Calculations on tetragonal cadmium iron oxide (I41/amd, tetragonal) (+1.5% shear strain between [110] and [001]) with r2SCAN yield an average nearest-neighbour interatomic distance of 2.048 angstrom, a shortest O–neighbor distance in the first coordination shell of 2.028 angstrom and a longest O bond length in the first coordination shell of 2.158 angstrom. With PBEsol, we obtain for tetragonal zirconium(IV) oxide (remark: doubtful) an average nearest-neighbour interatomic distance of 2.077 angstrom and a Zr-site bond length averaged over the 4 nearest neighbours of 2.077 angstrom. Calculations on a nanosheet of arsenic (+3% uniaxial strain in its plane, at right angles to a shortest lattice vector, other dimensions held) with PBEsol yield an average nearest-neighbour interatomic distance of 2.458 angstrom, a thickness t measured between outermost atomic centres of 2.391 angstrom, a shortest As–neighbor distance in the first coordination shell of 2.458 angstrom and a longest As bond length in the first coordination shell of 2.510 angstrom. With PBE, we obtain for rhombohedral ordered AlAs0.8Sb0.2 (R3m, rhombohedral) (on the lattice of Ga5As4Sb) an average nearest-neighbour interatomic distance of 2.504 angstrom and an Al-site bond length averaged over the 4 nearest neighbours of 2.533 angstrom. With PBEsol, we obtain for a nanosheet of manganese thiophosphate (remark: not the ground state) an average nearest-neighbour interatomic distance of 2.146 angstrom, a thickness t measured between outermost atomic centres of 3.193 angstrom, a lattice parameter a of 5.953 angstrom and a Mn-site bond length averaged over the 6 nearest neighbours of 2.547 angstrom. With PBE, we obtain for hexagonal Pt2Si3 (P63/mmc, hexagonal) (-2.25% biaxial strain in the (0001) plane, other dimensions held) an average nearest-neighbour interatomic distance of 2.441 angstrom, a shortest Pt–neighbor distance in the first coordination shell of 2.400 angstrom and a longest Pt bond length in the first coordination shell of 2.713 angstrom. Calculations on monoclinic Mo2WS4Se2 (Cm, monoclinic) (+1.5% uniaxial strain along [010], other dimensions held) with PBE+D3(BJ) yield an average nearest-neighbour interatomic distance of 2.427 angstrom, a shortest Mo–neighbor distance in the first coordination shell of 2.392 angstrom and a longest Mo bond length in the first coordination shell of 2.537 angstrom. Calculations on tetragonal Ru3Sr2BaO9 (P4/mmm, tetragonal) (-3% uniaxial strain along [100], other dimensions held) with PBE yield an average nearest-neighbour interatomic distance of 2.122 angstrom, a shortest Ba–neighbor distance in the first coordination shell of 2.787 angstrom and a longest Ba bond length in the first coordination shell of 2.886 angstrom. With PBEsol, we obtain for orthorhombic SnCd2Se2Te (Imm2, orthorhombic) (on the lattice of Ge2SnSe2Te) an average nearest-neighbour interatomic distance of 2.862 angstrom and a Cd-site bond length averaged over the 6 nearest neighbours of 2.900 angstrom. Calculations on SrSnN2 (P4/nmm) (on the lattice of SrTiN2) with PBE yield an average nearest-neighbour interatomic distance of 2.075 angstrom and a Sn-site bond length averaged over the 5 nearest neighbours of 2.090 angstrom. Calculations on trigonal ordered WS0.75Se1.25 (P3m1, trigonal) (+3% biaxial strain in the (0001) plane, other dimensions held) with PBE+D3(BJ) yield an average nearest-neighbour interatomic distance of 2.494 angstrom, a shortest W–neighbor distance in the first coordination shell of 2.439 angstrom and a longest W bond length in the first coordination shell of 2.553 angstrom. Calculations on trigonal Zr2TiO6 (P-3m1, trigonal) (on the lattice of HfZr2O6) with PBE yield an average nearest-neighbour interatomic distance of 2.160 angstrom and a Ti-site bond length averaged over the 8 nearest neighbours of 2.154 angstrom. Calculations on Ta2AsP (Imm2) (+3% shear strain between [010] and [100]) with PBE yield an average nearest-neighbour interatomic distance of 2.542 angstrom, a shortest P–neighbor distance in the first coordination shell of 2.529 angstrom and a longest P bond length in the first coordination shell of 2.601 angstrom. With PBE, we obtain for orthorhombic ordered In0.75Al0.25Sb0.5P0.5 (Amm2, orthorhombic) (on the lattice of In3AlAs2P2) an average nearest-neighbour interatomic distance of 2.497 angstrom and a Sb-site bond length averaged over the 4 nearest neighbours of 2.678 angstrom. With r2SCAN, we obtain for monoclinic TiGeN2O (Cm, monoclinic) (+4.5% shear strain between [001] and [010]) an average nearest-neighbour interatomic distance of 1.802 angstrom, a shortest O–neighbor distance in the first coordination shell of 1.759 angstrom and a longest O bond length in the first coordination shell of 1.821 angstrom. Calculations on rhombohedral Rh3Ge2Se2 (R-3m, rhombohedral) (on the lattice of Rh3Pb2Se2) with r2SCAN yield an average nearest-neighbour interatomic distance of 2.578 angstrom and a mean first-shell distance ⟨R⟩ for the Ge site of 2.945 angstrom.